Formula; Symmetry; System; Theory; Remark; Result
Ti3Mo3Ge2Si; P-62m; -; HSE; -; "single-crystal elastic constant C33 289.2 GPa; single-crystal elastic constant C44 87.35 GPa; Poisson's ratio νH in the Hill approximation 0.314; polycrystalline longitudinal sound velocity 6.432 km s⁻¹; polycrystalline shear wave velocity 3.350 km s⁻¹; θD^el 450.2 K"
rhombohedral BiInRb2I6; R3; 1 GPa; GGA-PBEsol; -; lowest zone-centre optic mode frequency (negative when imaginary) 18.33 cm⁻¹
trigonal Bi2Zn2NaRb; P-3m1; -; GGA-PBEsol; -; "single-crystal elastic constant C44 12.12 GPa; Poisson's ratio νH in the Hill approximation 0.236; polycrystalline longitudinal sound velocity 2.701 km s⁻¹; polycrystalline shear wave velocity 1.588 km s⁻¹; θD^el 169.9 K"
Ge3C; R3m; -; PET-OMAD-S (machine-learned potential); -; "single-crystal elastic constant C44 49.81 GPa; Poisson's ratio νH in the Hill approximation 0.273; Vickers hardness (empirical model) 7.695 GPa; polycrystalline longitudinal sound velocity 5.373 km s⁻¹; polycrystalline shear wave velocity 3.004 km s⁻¹; θD^el 388.0 K"
tetragonal Ru3V2; I4/mmm; -; PBEsol+DMFT; -; "largest paramagnetic-state d-shell local moment at long times 0.143 μB; largest unscreened (instantaneous) d-shell local moment 1.774 μB; quasi-particle mass in units of the bare band mass 1.223"
SnCSi6; P-42m; -; LDA; without LO-TO splitting; ω_max(Γ) 580 cm⁻¹
In2ZrF6; C2/m; -; GGA-PBEsol; -; low-frequency dielectric constant 24.0
Ta6C5; C2/m; -; HSEsol; -; computed energy band gap 0.00 eV
orthorhombic Cd3ZnO4; Pmmm; -; r²SCAN; without LO-TO splitting; ω_max(Γ) 488 cm⁻¹
monoclinic SnKFI2; P21/m; +3% isotropic strain within the (001) plane; LDA; -; "E_strained − E_unstrained 4.445 meV/atom; average of the two in-plane principal stresses (tension taken as positive) 0.722 GPa"
trigonal In2Au2MgNa; P-3m1; -; HSE; without LO-TO splitting; ω_max(Γ) 231 cm⁻¹
tetragonal GaCd2AgO4; I-42m; -; optB86b-vdW; doubtful: it includes the strain energy of another functional's geometry; E_f -1.21 eV/atom
orthorhombic MoV3Si2; Fmm2; -; r²SCAN; -; E_f -0.44 eV/atom
rhombohedral ZnCdCa2Se4; R3m; -; LDA; -; harmonic mean of the directional hole effective masses 0.430 mₑ
PdAlSn; F-43m; -; HSE; -; atomic volume 19.4 Å³ per atom
rhombohedral Al2CaAs2; R-3m; -; HSE; -; computed energy band gap 0.76 eV